C5H3BrOS (space group P21/c) by DD-r2SCANH+SOC => computed smallest direct gap 5.258 eV